Calculated properties

compound & symmetry & system & functional & remark & heat of formation [eV/atom] \\
\hline
MgAl₂Nb₆C₃ (magnesium aluminum niobium carbide) & Cm & Cm ordered phase, 33% dissimilar pairs & GGA-PBEsol & - & -0.49 \\
Ba4MgZn3Ge4 & Imm2 & - & HSE06 hybrid DFT & doubtful: it includes the strain energy of another functional's geometry & -0.52 \\
LiSr₂AgP₂ (lithium strontium silver phosphide) & P-6m2 & - & SevenNet-0 (machine-learned potential) & - & -0.88 \\
TaTiIr₁₀ intermetallic & Pmmm & - & GGA-PBEsol & - & -0.44 \\